Simulation summary

compound	space group	system	theory	remark	result
non-crystalline InGaZnO4	-	O atom (bonded to 2 In, 1 Ga and 1 Zn; 3.29 Å from the defect) at an O vacancy (charge +2; the missing O was bonded to 1 Ga and 3 Zn; nearest metals Zn at 2.1 Å, Zn at 2.6 Å, Zn at 2.7 Å, Ga at 2.9 Å and In at 3.5 Å)	HSE06 on r2SCAN geometries	such values missed their lab check; a learned potential made the glass	C_Q(¹⁷O) 2.53 MHz
monoclinic HfO2	#14	chromium replacing hafnium, net spin 1 μB at charge +1 and 2 μB at charge 0	hybrid DFT (HSE06)	the host also self-traps holes; such barriers missed their lab check, and real ones can be far lower	ΔEb for hole capture, q = 0 (classical, from potential energy curves along the configuration coordinate) 0.03 eV; Eb (Marcus), hole capture, q = 0 0.04 eV
transition state in the aqueous cleavage of the Si-O bond of SiH(SiH3)2-OH (a cluster model of silicon) by H3PO4	-	3 further explicit waters, etchant at 1 mol/L, direct path with no adduct; at this point: Si-O forms, Si-O breaks and 3 H transfers	B3LYP-D4/C-PCM	-	Si-O bond distance (bond to the leaving group) 1.815 Å; imaginary frequency magnitude 388 cm⁻¹; length of the forming Si–O bond 2.179 Å; entering group–reaction centre–leaving group angle 178 degrees
gaseous PbBr	-	name: lead monobromide	PBE0-D3(BJ)//ωB97X-D3(BJ)	not checked against measurements	IP_vert 7.38 eV; adiabatic IP 7.32 eV; vertical EA 1.14 eV; EA_adiab 1.30 eV; first VDE of the corresponding monoanion 1.35 eV
clean molybdenum (110) surface	-	ordered monolayer of the phosphonic acid C2H7O3P (R-PO(OH)2 → RPO3H* + ½ H2, R = ethyl), 4.77 molecules per nm², 1 per cell	rev-vdW-DF2	-	average number of bonds between adsorbate and surface, Nb 3 per molecule; avg. bond length, adsorbate O to substrate Mo 2.27 Å
gas-phase ligand-exchange reaction SiCl4 + AlH(CH3)2 → SiHCl3 + Al(CH3)2Cl	-	-	ωB97M-V//ωB97X-D3(BJ)	not checked against measurements	298 K enthalpy of the transition structure for elementary step 2 of 2 on the singlet PES relative to infinitely separated reactants -3.8 kJ/mol
reaction of H2O2 with Ga(OH)2(H2O)–OGa(OH)2(H2O) (model compound for Ga2O3) in water that cleaves the Ga–O linkage but not the reagent's O–O bond	-	3 further explicit waters, etchant at 1 mol/L, a path on which the metal first binds the new group	r2SCAN-D4/SMD//B3LYP-D4	this method missed its lab check; includes the metal's uptake of water; the metal may hold too few waters; forms with a further bridge, which can be much lower, were left out	complexation free energy at 25 °C (reactant complex minus separated reactants) -13.8 kJ/mol; ΔG for forming the first intermediate, with the bond unbroken and a new non-water ligand on the metal, from the separate reactants at 25 °C 1.6 kJ/mol; Gibbs free energy change at 25 °C from the separated reactants to the second intermediate, with the bond intact and a new non-water ligand on the metal center -14.4 kJ/mol; free energy at 25 °C of the third activated complex (cleavage of the Ga-O bond) with the separated reactants taken as zero 20.3 kJ/mol; Gibbs free energy of the product complex relative to the separated reactants at 25 °C 2.6 kJ/mol
substrate-free ZrO2 film with a thickness of 6 cation layers, cut parallel to the (001) plane of the polar Pca21 crystal	-	polar axis c, 1×2 cell, with 3 × (OH⁻ added on the positive face and H⁺ added on the negative face) per 53 Å² cell	LDA on r2SCAN+rVV10 geometries	not checked against measurements; sensitive to the arrangement of H	vacuum level difference between the polar faces (positive minus negative) 0.50 eV
missing oxygen atom in amorphous In-Zn oxide with an In-to-Zn atomic ratio of 1:1	-	mean over samples	HSE06 + transition-state theory with r2SCAN prefactors	a learned potential made the glass; not checked against measurements	activation energy Ea for diffusion of the defect with charge +2 between 100 and 400 °C 1.21 eV
a parallel bilayer of boron phosphide on MoS2 sliding from AbA Bc to AbA Ca stacking	-	sites lettered from the bottom, anions in capitals, strained to a common lattice	DFT (LDA)	not checked against measurements; the LDA lacks long-range dispersion	interlayer binding energy (in AbA Bc stacking) 13.79 meV/Å²
am-Al2O3 with a surface F concentration of 7.2 at./nm²	-	surface Al atom (bonded to F and 3 O, and to C of the adsorbate; 1.4 Å below the adsorbate-free surface's top heavy atom) beside intact adsorbed AlMe3, coverage 0.90 per nm²	r2SCAN on r2SCAN+rVV10 geometries	one small patch, and a learned potential made the glass; the surface is metastable, as it has a lower form; partly dissociated, with a bond stretched by over 18%; at best metastable, as a reacted form is lower; a bond of the surface opens	initial-state Bader charge of Al (no core hole) 2.48 e; q_Bader(Al) with the core hole (hole charge included) 2.80 e
α-quartz SiO2	#154	carbon–magnesium complex (C_Si–Mg_Si), charge -2, C1 symmetry	HSE06 at r2SCAN's lattice	-	defect bond length d_C-O (shortest) 1.274 Å
gaseous Ge(SiH3)3	-	name: tris(silyl)germanium	ωB97M-V//ωB97X-D3(BJ)	not checked against measurements	IP_vert 7.60 eV; adiabatic IP 7.03 eV; vertical EA 1.62 eV; EA_adiab 2.55 eV; first VDE of the corresponding monoanion 3.42 eV
bond scission of adsorbed RhO(CH2CHCH2) that gives Rh(CH2CHCH2)* and O* on rhodium (111)	-	-	RPBE//rev-vdW-DF2	this method puts whole depositions too far uphill	reaction energy at infinite separation of the adsorbed species -0.14 eV
bilayer MoSe2 (0° twist, sliding from AbA BcB to AbA CaC)	-	sites lettered from the bottom, anions in capitals	rev-vdW-DF2	not checked against measurements; sensitive to the choice of valence shells	interlayer binding energy 22.48 meV Å⁻²; barrier height along the sliding path 17.40 meV per unit cell; sliding barrier per area ΔE/A 1.852 meV Å⁻²; maximum lateral force per unit area during interlayer sliding 493 MPa
amorphous indium gallium zinc oxide with an atomic ratio of In:Ga:Zn = 2:3:1	-	In atom (bonded to 6 O; 3.64 Å from the defect) at an O vacancy holding one H (charge -1; as H on metal; the missing O was bonded to 1 In, 2 Ga and 1 Zn; nearest metals Zn at 1.5 Å, Ga at 1.8 Å, Ga at 2.1 Å, Zn at 2.6 Å and In at 3.6 Å)	LAK on r2SCAN geometries	such values missed their lab check, which had only other elements; a learned potential made the glass; metals trap two of the electrons, and in HSE06 such forms are almost never as stable as charge +1	¹¹⁵In nuclear quadrupole coupling constant (C_Q) -162 MHz